[DFT-r2SCAN] BiAg4K2As in Pmm2: lowest Γ-point phonon frequency excluding acoustic modes (imaginary reported as negative) = 40.57 cm-1
[N12] Li2AlRhO4 in P2/m: lowest Γ-point phonon frequency excluding acoustic modes (imaginary reported as negative) = 171.9 cm-1
[DFT-PBEsol] Ba2Zn3 in R-3m: lowest Γ-point phonon frequency excluding acoustic modes (imaginary reported as negative) = 50.47 cm-1
[DFT-PBEsol] AuKSi2 in P4/mmm: lowest Γ-point phonon frequency excluding acoustic modes (imaginary reported as negative) = 30.46 cm-1
[PET-OMat-S (machine-learned potential)] ZrAuIn2 in P4/mmm: lowest Γ-point phonon frequency excluding acoustic modes (imaginary reported as negative) = 53.98 cm-1
[PET-OMat-S (machine-learned potential)] AuPd5Ta4 in Cmmm: lowest Γ-point phonon frequency excluding acoustic modes (imaginary reported as negative) = 69.37 cm-1
[PET-OMat-S (machine-learned potential)] Cd3MgSTe3 in Amm2, in the unit cell of MgZn3STe3: lowest Γ-point phonon frequency excluding acoustic modes (imaginary reported as negative) = -32.53 cm-1
[DFT-PBEsol] InAgI4 in I-4, pressure: 3 GPa: lowest Γ-point phonon frequency excluding acoustic modes (imaginary reported as negative) = 37.53 cm-1
[MACE-MPA-0 (machine-learned potential)] InB4P3As2 in R3m, at 6 GPa: lowest Γ-point phonon frequency excluding acoustic modes (imaginary reported as negative) = 41.59 cm-1
[rVV10] VOCl2Br in C2/m: lowest Γ-point phonon frequency excluding acoustic modes (imaginary reported as negative) = -376.4 cm-1
[rVV10] AgNCO in Cmcm, (100) in-plane biaxial strain of +1%: lowest Γ-point phonon frequency excluding acoustic modes (imaginary reported as negative) = 28.10 cm-1
[DFT-PBEsol] RuLuKH6 in F-43m: lowest Γ-point phonon frequency excluding acoustic modes (imaginary reported as negative) = 92.33 cm-1, relative permittivity ε_r (electronic contribution, averaged over directions) = 5.461, direction-averaged n(0) = 2.337, birefringence (n_e − n_o) = 0.000
[SevenNet-0 (machine-learned potential)] InGa2B2Sb5 in R3m, at 1.5 GPa (remark: doubtful: it relaxed to a cell whose proportions differ from the given one's by over 8%): lowest Γ-point phonon frequency excluding acoustic modes (imaginary reported as negative) = 18.72 cm-1
[DFT-PBEsol] AuRbCsCl in F-43m: lowest Γ-point phonon frequency excluding acoustic modes (imaginary reported as negative) = 57.69 cm-1, relative permittivity ε_r (electronic contribution, averaged over directions) = 3.778, direction-averaged n(0) = 1.944, birefringence (n_e − n_o) = 0.000
[DFT-HSE06] CZTS (Cu2ZnSnS4) in I-4, uniaxial [001] strain of +3%: lowest Γ-point phonon frequency excluding acoustic modes (imaginary reported as negative) = 76.23 cm-1
[vdW-DF2] AuSn in P6/mmm, on the lattice of CuSn: lowest Γ-point phonon frequency excluding acoustic modes (imaginary reported as negative) = -90.77 cm-1
[DFT-r2SCAN] NdKSe2 in R-3m: lowest Γ-point phonon frequency excluding acoustic modes (imaginary reported as negative) = 94.54 cm-1
[DFT-PBEsol] Y8Si5C in I-4, (001) in-plane biaxial strain of +2.4%: lowest Γ-point phonon frequency excluding acoustic modes (imaginary reported as negative) = 28.18 cm-1
[DFT-r2SCAN] Ba2BiNbO6 in R-3, -1% biaxial strain in the (0001) plane: lowest Γ-point phonon frequency excluding acoustic modes (imaginary reported as negative) = -41.84 cm-1, relative permittivity ε_r (electronic contribution, averaged over directions) = 5.452, direction-averaged n(0) = 2.335, birefringence (n_e − n_o) = -0.011
[DFT-r2SCAN] MgTi in P4/nmm: lowest Γ-point phonon frequency excluding acoustic modes (imaginary reported as negative) = 132.1 cm-1
[DFT-PBEsol] La4N2S3 in C2/c, +3% [010] uniaxial strain, lateral dimensions fixed: lowest Γ-point phonon frequency excluding acoustic modes (imaginary reported as negative) = 68.47 cm-1, relative permittivity ε_r (electronic contribution, averaged over directions) = 7.161, direction-averaged n(0) = 2.676
[PET-MAD-S 1.6 (machine-learned potential)] AgSrSi in P63/mmc: lowest Γ-point phonon frequency excluding acoustic modes (imaginary reported as negative) = 72.29 cm-1
[r2SCAN+rVV10] Ge3TeSe8 in R-3m: lowest Γ-point phonon frequency excluding acoustic modes (imaginary reported as negative) = 62.21 cm-1
[Hartree-Fock] Al3P2As in I-4m2: lowest Γ-point phonon frequency excluding acoustic modes (imaginary reported as negative) = 140.4 cm-1